DFT results

hydrogen interstitial close to the amorphous Al$_2$O$_3$/amorphous SiO$_2$ interface, depth of 3.0 Å in amorphous Al$_2$O$_3$ from interface 1, 1 O neighbor(s) in charge state +1, 2 Al neighbor(s) in charge state -1 by HISS (remark: one site in one model; a metastable level in HSE06; includes a wider rearrangement of the stack; the H stays a proton, with its electrons on the stack's own atoms; its depth differs with its charge; the same calculation in HSE06 missed its lab check) => E$_t$ − E$_v$ (+1/0), a-Al$_2$O$_3$ 5.38 eV